Simulation summary

crystal, symmetry, case, method, result
CoCrF₆, R-3, on the lattice of CoWF6, PBEsol, wavenumber of the lowest-lying optical phonon at the Brillouin zone centre (negative if imaginary) 67.17 1/cm
Al4SiC4, P63mc, +1% uniaxial strain along [1-100], HSE06, wavenumber of the lowest-lying optical phonon at the Brillouin zone centre (negative if imaginary) 84.78 1/cm
Pt₅SiAs, P4/mmm, -, r2SCAN, wavenumber of the lowest-lying optical phonon at the Brillouin zone centre (negative if imaginary) -63.78 1/cm
ordered Hg₀.₂₅Zn₀.₇₅S₀.₅Se₀.₅, Pm, +3% uniaxial strain along [100], Stillinger-Weber (force field), wavenumber of the lowest-lying optical phonon at the Brillouin zone centre (negative if imaginary) 66.90 1/cm
Cu₃AsS₄, P-43m, "+3% biaxial strain in the (111) plane, other dimensions held", PET-MAD-S 1.6 (machine-learned potential), wavenumber of the lowest-lying optical phonon at the Brillouin zone centre (negative if imaginary) 84.22 1/cm
TiSnS₄, P3m1, -, r2SCAN+D3(BJ), wavenumber of the lowest-lying optical phonon at the Brillouin zone centre (negative if imaginary) 26.73 1/cm
ZrTi₂GeO₈, I-4, on the lattice of Hf2ZrGeO8, MACE-MPA-0 (machine-learned potential), wavenumber of the lowest-lying optical phonon at the Brillouin zone centre (negative if imaginary) 30.44 1/cm
LaLu₅WO₁₂, P1, -, PBEsol, wavenumber of the lowest-lying optical phonon at the Brillouin zone centre (negative if imaginary) 71.44 1/cm; ε∞ (isotropic average) 4.810; long-wavelength index of refraction (isotropic average) 2.193
Ti₃PtSe₈, P-3m1, -, rVV10, wavenumber of the lowest-lying optical phonon at the Brillouin zone centre (negative if imaginary) 18.65 1/cm
BeMgGe₂As₄, I-42m, -, PET-OMAD-S (machine-learned potential), wavenumber of the lowest-lying optical phonon at the Brillouin zone centre (negative if imaginary) 72.62 1/cm
Ca4Au2SbP, P2/m, -, r2SCAN, wavenumber of the lowest-lying optical phonon at the Brillouin zone centre (negative if imaginary) 37.67 1/cm
CsKPdGe₂, P-6m2, -, r2SCAN, wavenumber of the lowest-lying optical phonon at the Brillouin zone centre (negative if imaginary) 22.83 1/cm
SrBi2ZrO6, R3, at 2 GPa, r2SCAN, wavenumber of the lowest-lying optical phonon at the Brillouin zone centre (negative if imaginary) 77.53 1/cm; ε∞ (isotropic average) 5.208; long-wavelength index of refraction (isotropic average) 2.282; optical anisotropy Δn (ne − no) -0.085
RhPt₂Ge₂, P-3m1, -, SevenNet-l3i5 (machine-learned potential), wavenumber of the lowest-lying optical phonon at the Brillouin zone centre (negative if imaginary) 38.42 1/cm
ordered PbGe₀.₇₅Sn₀.₂₅, P3m1, -, LDA, wavenumber of the lowest-lying optical phonon at the Brillouin zone centre (negative if imaginary) 18.67 1/cm
IrCoCuAl, F-43m, -, PET-OMat-S (machine-learned potential), wavenumber of the lowest-lying optical phonon at the Brillouin zone centre (negative if imaginary) 153.6 1/cm
Ag₃TaSe₄, P-43m, -, PET-MAD-S 1.6+D3(BJ) (machine-learned potential), wavenumber of the lowest-lying optical phonon at the Brillouin zone centre (negative if imaginary) 31.18 1/cm; directionally averaged lattice thermal conductivity κL at 300 K 0.607 W/m-K; direction-averaged lattice contribution to the thermal conductivity at 300 K with every element isotopically pure 0.608 W/m-K
SrZrBi2O8, C2/m, -, SevenNet-l3i5 (machine-learned potential), wavenumber of the lowest-lying optical phonon at the Brillouin zone centre (negative if imaginary) 63.03 1/cm
Ti₄ZnInN₂, P-6m2, "-3% uniaxial strain along [1-100], other dimensions held", HSE06, wavenumber of the lowest-lying optical phonon at the Brillouin zone centre (negative if imaginary) 82.13 1/cm
Hf₂NbTiN₄, Pmm2, -, SevenNet-0 (machine-learned potential), wavenumber of the lowest-lying optical phonon at the Brillouin zone centre (negative if imaginary) -121.5 1/cm
Zn3Ir, I4/mmm, -, HSE06, wavenumber of the lowest-lying optical phonon at the Brillouin zone centre (negative if imaginary) 98.94 1/cm
Cs₂Na₂HgAs₂, R-3m, -, HSE06, wavenumber of the lowest-lying optical phonon at the Brillouin zone centre (negative if imaginary) 26.73 1/cm
TiZr3SeTe7, Pm, -, rVV10, wavenumber of the lowest-lying optical phonon at the Brillouin zone centre (negative if imaginary) 24.97 1/cm
ordered CdS₀.₂₅Se₀.₅Te₀.₂₅, I-42m, -, r2SCAN, wavenumber of the lowest-lying optical phonon at the Brillouin zone centre (negative if imaginary) 41.71 1/cm; directionally averaged lattice thermal conductivity κL at 300 K 5.194 W/m-K; in-plane (⊥ c) lattice thermal conductivity at 300 K 5.219 W/m-K; direction-averaged lattice contribution to the thermal conductivity at 300 K with every element isotopically pure 5.271 W/m-K